Q: What does HSE06 + Boltzmann transport with a constant mean free path give for Au3Zn (Cmce) (r2SCAN structure, axes c < b < a) (remark: the same calculation in r2SCAN missed its lab check)?
A: The nH(295 K) from the magnitude of the mean Hall coefficient is 1.31 ×10²² cm⁻³ and the μH(295 K) per nm of mean free path is 2.32 cm2/V·s.

Task: estimate the DFT (r2SCAN) result for Lu-doped InGaZnO4 (R3m, 25% of Zn sites substituted, 3.1×10²¹ cm⁻³) (crystal with Ga and Zn in separate layers, periodic array of neutral dopants, at the undoped r2SCAN lattice, no spin-orbit coupling) (remark: not checked against measurements).
Answer: shift of the conduction band minimum on doping, referenced to the host atomic cores -0.026 eV, unfolded spectral weight of the conduction band minimum 98 % and lutetium character of the conduction band edge 3.0 %

Task: estimate the binary-encounter-Bethe (BEB) theory on Hartree-Fock orbitals with an ωB97M-V threshold result for gaseous Rh(Me-amd)2 (name: bis(N,N'-dimethylacetamidinato)rhodium) (remark: not checked against measurements; Hartree-Fock's electronic state may differ from DFT's).
Answer: electron-impact total ionization cross section (TICS) at 8 eV 0.390 Å², electron-impact total ionization cross section (TICS) at 10 eV 1.32 Å², electron-impact total ionization cross section (TICS) at 12 eV 2.68 Å², electron-impact total ionization cross section (TICS) at 15 eV 5.47 Å², electron-impact total ionization cross section (TICS) at 20 eV 12.4 Å² and electron-impact total ionization cross section (TICS) at 30 eV 22.9 Å²

Q: What does DFT-PBEsol give for Ni randomly substituted for Si in nickel monosilicide (Pnma, orthorhombic) (12.0 per 100 lattice sites, or 24% of the Si sites) (remark: the lattice partly rebuilt itself on relaxing; a cell changed shape, which a film might not allow)?
A: The Fermi-level DOS per atom is 0.46 states/(eV atom).

Q: What does LAK on r²SCAN geometries give for an O atom (bonded to 1 In, 2 Ga and 1 Zn at 1.87 to 2.59 Å) in a-InGaZnO4 (low density, 5.53 g/cc) (defect-free, quenched sample 8) (remark: such values missed their lab check; a learned potential made the glass)?
A: The ¹⁷O quadrupole coupling constant (C_Q) is 3.81 MHz.

Task: estimate the transition-state theory on optB88-vdW//r²SCAN+rVV10 result for the reaction [C3H5O]* + MoCl5 → Cl* + [C3H5O]MoCl4* at a full inhibitor layer of acetone (bound by acetone → C3H5O* + ½ H2; 4.6 per nm²) on bare Mo(110) (1.54 nm² cell, gas at 10 Pa) (remark: not checked against measurements; each molecule is taken to wait as the bound ion; from a constrained structure, not a true saddle; the adsorbed precursor is ionized, so this holds only at about one per cell; the product can fall back, so it assumes a further step that takes 1 s; the top may be a constrained point on the way into the layer; with estimated vibrations).
Answer: log10 of the net rate per site in s⁻¹ at 250 °C, ignoring competing reactions -2.1, log10 of the net rate per site in s⁻¹ at 400 °C, ignoring competing reactions -3.2 and log10 of the net rate per site in s⁻¹ at 550 °C, ignoring competing reactions -5.2

Q: What does detailed balance with unit sticking on r²SCAN+rVV10//rev-vdW-DF2 give for HiPr-amd adsorbed on Al/Co-terminated CoAl(110) (HiPr-amd: N,N'-diisopropylacetamidine) (remark: the same calculation in rev-vdW-DF2 missed its lab check on binding energies; the program warned about an electronic state; the slab's lower magnetic state isn't used)?
A: The log10 k_des (s⁻¹) at 200 °C is 0.3, the log10 k_des (s⁻¹) at 300 °C is 3.8 and the log10 k_des (s⁻¹) at 400 °C is 6.3.

Task: estimate the HSE06 ΔSCF on r²SCAN geometries result for an O atom (neighbours Zn at 1.94 Å (which has 4 O), Zn at 1.96 Å (4 O), Zn at 1.97 Å (4 O), Zn at 2.05 Å (5 O)) in amorphous indium gallium zinc oxide with an atomic ratio of In:Ga:Zn = 1:1:4 (defect-free, quenched sample 4) (remark: not checked against measurements; a learned potential made the glass).
Answer: O 1s binding energy relative to the average for oxygen in the defect-free film -0.14 eV

Task: estimate the ωB97M-V//ωB97X-D3(BJ) result for gaseous SiF3(OSiH3) (name: trifluoro(siloxy)silane) (remark: not checked against measurements).
Answer: IE_v 12.27 eV and AIE 11.21 eV

Task: estimate the ωB97M-V//ωB97X-D3(BJ) result for gaseous RuOCl2 (name: dichlorooxoruthenium) (remark: a ground state's spin is unsure).
Answer: spin multiplicity of the ground state 1

Q: What does RPBE//r²SCAN+rVV10 give for the reaction Cl* + H* → HCl(g) (recombinative desorption) at neighbouring atoms of two dimers in one row (Si-Cl and Si-H) on 2×1 (001) face of Si with hydrogen on the spectator sites and one dimer made up of the first atom and one P atom (no H on P, 2.36 nm² cell) (remark: not checked against measurements)?
A: The reaction energy ΔEr to the isolated products is 2.79 eV.

Q: What does RPBE give for the Ca vacancy in Al2Ca (Fd-3m, cubic) (remark: the same calculation in r2SCAN missed its lab check on diffusion in compounds)?
A: The diffusion energy barrier is 0.59 eV and the sum of defect formation energy and migration barrier, stoichiometric crystal at 300 °C is 1.93 eV.

Q: What does binary-encounter-Bethe (BEB) theory on Hartree-Fock orbitals with an ωB97M-V threshold give for gaseous SnMe3(iPr) (name: isopropyltrimethyltin) (remark: not checked against measurements)?
A: The electron-impact total ionization cross section (TICS) at 70 eV is 21.1 Å², the electron-impact total ionization cross section (TICS) at 100 eV is 20.3 Å², the electron-impact total ionization cross section (TICS) at 200 eV is 15.7 Å², the electron-impact total ionization cross section (TICS) at 500 eV is 9.05 Å² and the electron-impact total ionization cross section (TICS) at 1000 eV is 5.44 Å².

Task: estimate the r²SCAN + SOC + Boltzmann transport with a constant mean free path result for NaO4Pd3 (Pm-3n, cubic) (r2SCAN structure) (remark: the same calculation in r2SCAN missed its lab check).
Answer: nH(295 K) from the magnitude of the mean Hall coefficient 9.02 ×10²² cm⁻³ and μH(295 K) per nm of mean free path 0.319 cm2/V·s

Q: What does scalar-relativistic ωB97M-V give for an isolated neutral Cr–Y atom pair (lowest electronic state found, relative to the separate atoms) (remark: not checked against measurements)?
A: The E_int at R = 0.6 Å is 886.9 eV, the E_int at R = 0.7 Å is 523.3 eV, the E_int at R = 0.8 Å is 305.7 eV, the E_int at R = 0.9 Å is 180.9 eV, the E_int at R = 1 Å is 111.1 eV and the E_int at R = 1.1 Å is 68.17 eV.

Task: estimate the r²SCAN+rVV10 result for the etch step CH3F(g) → CH3 (on 1 O) + F (on 1 Hf) (CH3F breaking its C-F bond) on bare a-HfO2 (1.19 nm² cell) (remark: not checked against measurements; one patch of a glass that a learned potential made).
Answer: adsorption energy of the unreacted molecule (negative = exothermic) -1.06 eV and product energy with respect to the separated reactants -1.96 eV

Q: What does RPBE//rev-vdW-DF2 give for the elementary step CH3CHCH* + * → CH3CCH* + H* on Rh(211) (remark: not checked against measurements)?
A: The reaction energy with each species adsorbed separately is -0.03 eV.

Task: estimate the transition-state theory on rev-vdW-DF2//r²SCAN+rVV10 result for the reaction C3H9OSi* + H* → C3H10OSi at a full inhibitor layer of (dimethylamino)trimethylsilane (bound by SiMe3(NMe2) + H* → SiC3H9* + C2H7N; 2.8 per nm²) on Cu2O(100) with 5.6 bridging OH/nm² (model of native copper oxide) (1.43 nm² cell) (remark: r2SCAN+rVV10 missed its lab check on layers' densities and losses; a lower path may exist; an unconfirmed saddle; with estimated vibrations).
Answer: log10 of the net rate per site in s⁻¹ at 150 °C, ignoring competing reactions -12.4, log10 of the net rate per site in s⁻¹ at 250 °C, ignoring competing reactions -6.4, log10 of the net rate per site in s⁻¹ at 350 °C, ignoring competing reactions -2.5 and log10 of the net rate per site in s⁻¹ at 450 °C, ignoring competing reactions 0.1

Task: estimate the HSE06-D3(BJ)//r²SCAN+rVV10 result for the reaction [C4H12NSi]* + Ru(PhEt)(Et-chd) → [C4H12NSi]Ru(PhEt)* + Et-chd (Ru(PhEt)(Et-chd) = (1-ethyl-1,4-cyclohexadiene)(ethylbenzene)ruthenium) at a full inhibitor layer of bis(dimethylamino)dimethylsilane (bound by SiMe2(NMe2)2 + H* → SiC4H12N* + C2H7N; 2.1 per nm²), less one molecule per cell, on a-SiO2 slab with 4.1 surface OH per nm² (1.45 nm² cell) (remark: not checked against measurements; one patch of a glass that a learned potential made; the reference layer relaxed to a lower form; the slab has a lower form).
Answer: ΔE, separated reactants → separated products 1.36 eV

Task: estimate the r²SCAN+rVV10 result for Ti-doped antipolar orthorhombic Pbca ZrO2 with 6.25% of the cation sites occupied by Ti (clamped to the polar phase's (111) plane at +1% biaxial strain, in its own lowest orientation, one quasi-random Zr30Ti2O64 cell).
Answer: mean Ti charge state from Bader partitioning, positive for electron loss 2.35 e, mean Zr charge state from Bader partitioning, positive for electron loss 2.69 e and mean O charge state from Bader partitioning, positive for electron loss -1.33 e

Q: What does ωB97M-V//ωB97X-D3(BJ) give for the gas-phase dissociative electron attachment e⁻ + Ir(acac)(C2H4) → Ir(C2H4)⁻ + acac (acac: acetylacetonato) (remark: not checked against measurements; a ground state's spin is unsure; spin-contaminated)?
A: The Eth (thermochemical, 0 K) is 3.18 eV.

Task: estimate the DFT (r2SCAN) result for a Zn atom (bonded to 4 O; 2.53 Å from the defect) at interstitial H (charge -1; as a hydroxyl; nearest metals Ga at 2.4 Å, Zn at 2.5 Å, Zn at 2.5 Å, Ga at 2.8 Å and In at 3.0 Å) in amorphous indium gallium zinc oxide with an atomic ratio of In:Ga:Zn = 1:4:1 (remark: not checked against measurements; a learned potential made the glass; it may ionize in a larger cell; metals trap two of the electrons, and in HSE06 such forms are almost never as stable as charge +1; without the cell's charged background, about 0.2 eV higher per unit of positive charge; with the core hole its sign may differ).
Answer: Zn 1s binding energy shift without final-state effects, relative to the Zn average in the defect-free film 0.34 eV and initial-state Zn 1s core-level binding energy shift relative to the same atom in the defect-free structure -0.04 eV

Task: estimate the r²SCAN+rVV10 result for wurtzite Al0.75Sc0.25N with Hf on 4.17% of the cation sites and C on 4.17% of the anion sites (stress-free, one quasi-random Al34Sc12Hf2C2N46 cell) (remark: this method missed its lab check).
Answer: ion-clamped dielectric constant perpendicular to c 5.00 and ε∞ parallel to c 5.35

Q: What does RPBE on r²SCAN geometries give for iron on a scandium site at a coherent twin boundary (CTB) on (111) in scandium trialuminide (Pm-3m, cubic) (remark: not checked against measurements; the reference site may not be converged)?
A: The ΔE_seg (site adjacent to the fault plane, nearest position, negative = segregation favored) is 0.017 eV and the segregation energy at the lowest-energy site near the fault (negative = bound) is -0.169 eV.

Task: estimate the ωB97M-V//r²SCAN+rVV10 result for the reaction N-[C3H7Cl2Si]* + HfCp(NMe2)3 → N-Hf(C5H5)(NMe2)2* + [C3H7Cl2Si]NMe2 (HfCp(NMe2)3 = (cyclopentadienyl)tris(dimethylamido)hafnium) at a full inhibitor layer of trichloro(propyl)silane (bound by Si(nPr)Cl3 + H* → SiC3H7Cl2* + HCl; 2.6 per nm²), less one molecule per cell, on amorphous Si3N4 with 4.3 NH2 and 4.3 NH per nm² (1.16 nm² cell) (remark: not checked against measurements; from a constrained structure, not a true saddle; its edge-sharing tetrahedra may be unusually reactive; one patch of a glass that a learned potential made; the slab has a lower form).
Answer: transition-state energy relative to the separated reactants 2.70 eV and activation energy from the adsorbed state 3.53 eV

Q: What does scalar-relativistic Hartree-Fock give for an isolated neutral Nb–Tc atom pair (lowest electronic state found, relative to the separate atoms) (remark: not checked against measurements)?
A: The E_int at R = 0.3 Å is 10537.5 eV, the E_int at R = 0.35 Å is 7169.2 eV, the E_int at R = 0.4 Å is 5093.7 eV, the E_int at R = 0.45 Å is 3568.7 eV, the E_int at R = 0.5 Å is 2569.8 eV and the E_int at R = 0.6 Å is 1447.4 eV.

Task: estimate the B2GP-PLYP-D3(BJ)//ωB97X-D3(BJ) result for the reaction WOBr3(g) + e⁻ → WOBr2(g) + Br⁻(g) (remark: not checked against measurements; a ground state's spin is unsure).
Answer: Eth (thermochemical, 0 K) 0.14 eV

Task: estimate the CCSD(T)//ωB97X-D3(BJ) result for the gas-phase dissociative electron attachment e⁻ + SiCl3(NMe2) → SiCl3⁻ + NMe2 (remark: not checked against measurements).
Answer: Eth (thermochemical, 0 K) 1.34 eV

Task: estimate the TASK on r²SCAN geometries result for Fd-3m Ge with [Te_Ge] = 1.4×10²¹ cm⁻³ (3.12% of lattice sites) (periodic array of neutral dopants, at the undoped r2SCAN lattice, no spin-orbit coupling, conduction band edge taken at L) (remark: not checked against measurements).
Answer: energy shift on doping of the lowest component of the split conduction band minimum -0.571 eV, spectral weight carried by the lowest level arising from the conduction-band-edge splitting 23 %, E(2nd-lowest split CBM level, doped) − E_CBM(undoped) -0.103 eV and spectral weight of the second-lowest CBM-derived level 74 %

Q: What does B2GP-PLYP-D3(BJ)//ωB97X-D3(BJ) give for gaseous Bi(NH2)3 (name: triamidobismuth) (remark: not checked against measurements; the ion is at best metastable; a dipole-bound anion wouldn't show in this basis)?
A: The adiabatic electron affinity EA_ad is -0.03 eV.

Q: What does r²SCAN+rVV10 give for the band of the bend of NH bonded to Al and Hf (the higher in wavenumber of 2 such; one mode per cell) at the reacting site after the step N-H* + Hf(NEtMe)4 → N-Hf(NEtMe)3* + HNEtMe on AlN(10-10) slab with a single H adsorbed on every top-layer N and a single NH2 on every top-layer Al (0.9 nm² cell) (remark: not checked against measurements; noisy force constants; the product may have lower forms)?
A: The infrared intensity I⊥ (per cell, field perpendicular to the surface plane) is 76 km/mol.

Task: estimate the r²SCAN + a Boltzmann size-effect model result for epsilon1-Cu3Ge (Pmmn) ((100) top surface, current along [001], single crystal with fully diffuse surfaces, with the a axis shorter than b) (remark: not checked against measurements; its bulk resistivity comes from a calculation that missed its lab check).
Answer: square-wire resistivity at 295 K and 5 nm linewidth 33.5 μΩ-cm, square-wire resistivity at 295 K and 10 nm linewidth 21.2 μΩ-cm and square-wire resistivity at 295 K and 20 nm linewidth 15.0 μΩ-cm